[r²SCAN] Sr2Th4H13 (space group Pmm2): compression modulus = 76 GPa
[GGA-PBEsol] Mo(N3)3 (space group Pm-3m), (100) surface: surface energy σ = 0.0 J m⁻²
[HSE] GeS2 (space group F222): computed bandgap = 3.7 eV; vs expt.: GeS2 (amorphous): optical gap = 3.2 eV (298 K, approximate)
[r²SCAN] Hf3V6MnAl2 (space group P3m1): D_calc = 8.01 g/cm³, formation energy ΔEcp relative to the most competing phases = 133 meV per atom, cohesive energy of the solid = 4.89 eV/atom, total density of states (TDOS) at EF = 0.90 per eV per atom